| formula | system | theory | ¹⁷O isotropic hyperfine coupling constant [MHz] | ¹⁷O anisotropic HFCC A_aniso (A∥ = A_iso + 2A_aniso) [MHz] | quadrupolar coupling constant χ of oxygen-17 [MHz] | local spin population from Voronoi analysis [electrons] |
|---|---|---|---|---|---|---|
| alpha-alumina | Ni-for-Al substitution, charge -2, spin 1/2, about C1 symmetry, nucleus: O with 3 Al at 1.78 to 1.86 Å and 1 Ni at 1.98 Å, 1.98 Å from the atom with the most spin | PBEsol on HSE06 geometries | -10.2 | -3.46 | 1.84 | 0.013 |